## precursor complex in the gas-phase ligand metathesis of TaHI$_4$ with AlH$_3$ giving TaH$_2$I$_3$ and AlH$_2$I, singlet
ωB97X-D3(BJ) results
r_Ta–I (bond cleaved in the reaction): 2.64 Å
Ta–I Mayer BO (bond cleaved in the reaction): 1.29
r_Al–H (bond cleaved in the reaction): 1.72 Å
Al–H Mayer BO (bond cleaved in the reaction): 0.40
tantalum–hydrogen distance for the bond that the reaction forms: 1.88 Å
Mayer bond order of the Ta–H bond formed in the reaction: 0.50

## an intermediate of the gas-phase ligand exchange TaH2I3 + BH3 → TaH3I2 + BH2I, singlet, with both the old and the new bonds
ωB97X-D3(BJ) results
r_Ta–I (bond cleaved in the reaction): 2.86 Å
Ta–I Mayer BO (bond cleaved in the reaction): 0.55
r_B–H (bond cleaved in the reaction): 1.26 Å
B–H Mayer BO (bond cleaved in the reaction): 0.64
tantalum–hydrogen distance for the bond that the reaction forms: 2.01 Å
Mayer bond order of the Ta–H bond formed in the reaction: 0.29